{"compound": "WSSe", "space_group": "P-6m2", "system": "P-6m2 order with 7% unlike pairs", "method": "PBE+D3(BJ)", "energy difference ΔE with respect to the P-6m2 arrangement having 0% dissimilar-atom pairs [meV atom⁻¹]": -1.289}
{"compound": "MoSeTe", "space_group": "P-6m2", "system": "P-6m2 order with 7% unlike pairs", "method": "MACE-MPA-0 (machine-learned potential)", "remark": "doubtful: it includes the strain energy of another functional's geometry", "energy difference ΔE with respect to the P-6m2 arrangement having 0% dissimilar-atom pairs [meV atom⁻¹]": 1.641}